Simulation summary

polar orthorhombic HfO2 (Pca2_1), N(O)-Sc(Hf) associate, charge +3, at a 3-fold site of O, C1 symmetry, local vibrational mode: the 2nd highest of 2, an asymmetric O-N-O stretch | DFT-r2SCAN | share of the mode's kinetic energy (on the defect's N) 0.57 | share of the mode's kinetic energy (on an O 1.37 Å from the defect's N) 0.19 | share of the mode's kinetic energy (on an O 1.36 Å from the defect's N) 0.18